| Formula | Case | Functional | Remark | Initial-state chemical shift of the O 1s binding energy from its mean in the defect-free film [eV] | Initial-state oxygen 1s core-electron binding energy minus that of the same atom without the defect [eV] |
|---|---|---|---|---|---|
| low-density amorphous InGaZnO4 (5.24 g/cm³) | O atom (bonded to 2 In and 2 Ga; to 1 In and 2 Ga without the defect; 2.70 Å from the defect) at an O vacancy holding one H (charge -1; as H on metal; the missing O was bonded to 2 Ga and 1 Zn; nearest metals Zn at 1.5 Å, Ga at 1.7 Å, Ga at 2.1 Å, In at 3.3 Å and In at 3.8 Å) | DFT (r2SCAN) | not checked against measurements; a learned potential made the glass; metals trap two of the electrons, and in HSE06 such forms are almost never as stable as charge +1; without the cell's charged background, about 0.2 eV higher per unit of positive charge; with the core hole its sign may differ | -0.28 | -0.47 |